{"formula": "AgRbF5", "sg": "No. 4", "xc": "r²SCAN", "density ρ [g/cm³]": 4.23, "E_hull (compound itself excluded from the hull) [meV atom⁻¹]": 23, "cohesive energy [eV atom⁻¹]": 2.80}
{"formula": "Ni2In-type CoMnSi", "xc": "r²SCAN+rVV10", "density ρ [g/cm³]": 6.84, "E_hull (compound itself excluded from the hull) [meV atom⁻¹]": 85, "cohesive energy [eV atom⁻¹]": 4.82, "N(EF) [per eV per atom]": 0.41}
{"formula": "MnOF", "sg": "No. 59", "xc": "r²SCAN+rVV10", "density ρ [g/cm³]": 4.60, "E_hull (compound itself excluded from the hull) [meV atom⁻¹]": 104, "cohesive energy [eV atom⁻¹]": 4.79, "N(EF) [per eV per atom]": 0.28}
{"formula": "Fe2Na4O5", "sg": "No. 2", "xc": "r²SCAN", "density ρ [g/cm³]": 3.02, "E_hull (compound itself excluded from the hull) [meV atom⁻¹]": 64, "cohesive energy [eV atom⁻¹]": 4.18}
{"formula": "RbFeCl3", "sg": "C2/c", "xc": "r²SCAN+U", "density ρ [g/cm³]": 3.13, "E_hull (compound itself excluded from the hull) [meV atom⁻¹]": -19}
{"formula": "W2Co21B6", "sg": "Fm-3m", "xc": "r²SCAN", "density ρ [g/cm³]": 9.85, "E_hull (compound itself excluded from the hull) [meV atom⁻¹]": 23, "cohesive energy [eV atom⁻¹]": 5.39, "N(EF) [per eV per atom]": 0.76}
{"formula": "Na7NbSiSe8", "sg": "P-4", "xc": "r²SCAN", "density ρ [g/cm³]": 3.38, "E_hull (compound itself excluded from the hull) [meV atom⁻¹]": 38, "cohesive energy [eV atom⁻¹]": 3.40}
{"formula": "AlIrNb", "sg": "No. 63", "xc": "r²SCAN", "density ρ [g/cm³]": 11.21, "E_hull (compound itself excluded from the hull) [meV atom⁻¹]": 92, "cohesive energy [eV atom⁻¹]": 6.40, "N(EF) [per eV per atom]": 0.71}